Simulation summary

Within SevenNet-l3i5 (machine-learned potential), a Ga3Al2PSb4(11-20) slab (R3m) (d_slab = 8.5 Å) is found to have a surface energy of 0.43 J/m2.
Within DFT (r2SCAN), As_Pd in A15 V3Pd (with 12.5% arsenic) is found to have a density of states within about 0.4 eV of the Fermi level of 1.111 states/eV per atom.
HfS2Cl2 (C2/m) was studied in SevenNet-0 (machine-learned potential) (remark: doubtful: it includes the strain energy of another functional's geometry), where its formation energy equals -1.41 eV/atom.
Within DFT (r2SCAN), a neutral Ga vacancy (8-fold site) in Mg4LaGa3 (P4/mmm) (32-atom cell) is found to have a mean outward shift of the defect site's first shell of neighbours of 0.016 Å and a largest shift of a host atom of 0.068 Å.
Within DFT (PBEsol), Mo substituting for Ni in BaNiO3 (P63mc) (1 in 6) is found to have a net spin moment of the cell of 2 μB and a largest spin moment on one atom of 1.331 μB.
Sb_As in Ge2As2Te5 (P-3m1) (sublattice concentration 1/8) was studied in SOGGA (remark: doubtful: it includes the strain energy of another functional's geometry), where its substitution energy equals -0.13 eV.
A slab cut parallel to the (11-20) plane of LiYbPb (approximately 10 Å thick, with Ag on the outermost Li sites) was studied in HISS (remark: doubtful: this k-mesh is coarse for a metal), where its work function equals 3.85 eV.
MnAl (Pm-3m) was studied in PBEsol+DMFT, where its largest lasting moment of a d shell in the paramagnet equals 2.502 μB and its largest instantaneous moment of a d shell equals 2.923 μB.